DFT results

Q: What does PBEsol ΔSCF on r²SCAN+rVV10 geometries give for a surface Hf atom (bonded to 6 O, and to O of the adsorbate; 3.2 Å below the adsorbate-free surface's top heavy atom) beside intact adsorbed SiMe3(OEt) on amorphous HfO2 with a surface OH density of 6.7 nm⁻² (θ = 0.84 nm⁻²) (remark: its lab check passed, but had no case like this; one small patch, and a learned potential made the glass; its calibration, in a metal, may not carry over; less sure for a transition metal in a compound)?
A: The binding energy Eb of the hafnium 4f7/2 level with respect to the vacuum level of the surface without adsorbates (calibrated to one measured line) is 20.48 eV.

Q: What does r²SCAN ΔSCF on r²SCAN+rVV10 geometries give for a Hf atom (in Br2Hf; bonded to 2 Br, and to 2 O of the surface) of the adsorbed product of the step O-H* + O-HfBr3* → (O)2HfBr2* + HBr (earlier: HfBr4 binds at O-H and loses Br as HBr) on amorphous SiO2 with a surface OH density of 4.1 nm⁻² (θ = 0.69 nm⁻²) (remark: its lab check passed, but had no case like this; one small patch, and a learned potential made the glass; the surface is metastable, as it has a lower form; its calibration, in a metal, may not carry over; the product may have lower forms; less sure for a transition metal in a compound)?
A: The binding energy Eb of the hafnium 4f7/2 level with respect to the vacuum level of the surface without adsorbates (calibrated to one measured line) is 23.17 eV.

Q: What does r²SCAN ΔSCF on r²SCAN+rVV10 geometries give for a Hf atom (in C12H30HfN3; bonded to 3 N, and to Si of the surface) of the adsorbed product of the step Si-H* + Hf(NEt2)4 → Si-Hf(NEt2)3* + HNEt2 on Si(100)-(2×1) with two H atoms per dimer, one at each end (θ = 0.85 nm⁻²) (remark: its lab check passed, but had no case like this; its calibration, in a metal, may not carry over; the product may have lower forms; less sure for a transition metal in a compound)?
A: The binding energy Eb of the hafnium 4f7/2 level with respect to the vacuum level of the surface without adsorbates (calibrated to one measured line) is 20.08 eV.